DFT results

1T-stannic selenide (P-3m1, trigonal), +1.5% [11-20] uniaxial strain, lateral dimensions fixed by PBE+D3 -> softest optical mode frequency at q = 0 (negative if unstable) 118.3 cm^-1